Compound, Space group, Case, Method, Remark, Ionization potential [eV]
Hf3N4 (trihafnium tetranitride), #12, "(001) surface plane, 16.2 Å thick film", r²SCAN+rVV10, -, 5.45
MgPb2S2Se, #156, "(11-20) surface plane, 4.1 Å thick film", r2SCAN, -, 5.42
LaTlI, -, two-dimensional (2D) nanosheet, optB88-vdW, -, 4.33
SrSnS2, #11, "(010) surface plane, 10.4 Å thick film", PBEsol, -, 3.83
Be2CdSe3, #43, "(010) surface plane, 17.4 Å thick film", HSE06, -, 6.23
GeO2 (germanium(IV) oxide), #33, "(010) surface plane, 10.8 Å thick film", r2SCAN, -, 8.18
MoO2 (molybdenum(IV) oxide), #225, "(111) surface plane, 8.5 Å thick film", r²SCAN+D3(BJ)-ATM, -, 5.31
MgCdHgS3, -, "(010) film, about 8 Å thick ({100} on the underlying tetragonal axes), with Te for the outermost S", PBEsol+D3, -, 4.82
ordered WS1.5Te0.5, -, "vanadium atom occupying a W lattice site (next to 5 S and 1 Te) in a sheet, 1 out of 12", HSE06, doubtful, 5.98
Hf2SnS4Se2, #8, "two-dimensional (2D) nanosheet, 1L", WC, doubtful, 6.14
Al2SSe2, Imm2, "(100) surface, 11.4 Å film", r2SCAN, -, 6.60
Pb4GeTe5, #79, "(110) surface plane, 21.3 Å thick film", N12, -, 4.20
MgZn2Se3, #119, "(100) surface plane, 10.1 Å thick film", HSE06, -, 6.46
Ga2SSe2, #8, "(010) surface plane, 11.3 Å thick film", r2SCAN, -, 6.21
FeF2 (iron difluoride), #12, "(110) surface plane, 6.5 Å thick film", WC, not the ground state, 4.54
Sb2S3, P-1, "sheet, 1 layer", HSE12s, -, 6.15
YGaN2, #156, "(11-20) surface plane, 5.3 Å thick film", HSEsol, -, 4.36
Pb2SSe, P4/nmm, "(001) surface, 12.3 Å film", PBEsol, -, 4.38
GaB2P2Sb, P3m1, "(11-20) surface, 7.2 Å film", r²SCAN+D4, -, 5.06
RbSrCl3, #62, "(001) surface plane, 11.4 Å thick film", HSE06, -, 7.67
Cd2HgSSe2, P3m1, "(11-20) surface, 4.3 Å film", PBEsol, -, 5.64
CsInBr2, #15, "(001) surface plane, 6.7 Å thick film", sX-LDA, -, 4.75
AlZrTaO6, P42nm, "(100) surface, 4.7 Å film", HSE06, -, 8.75
ordered AlP0.5Sb0.5, #26, "(010) surface plane, 14.2 Å thick film", PBEsol, -, 4.66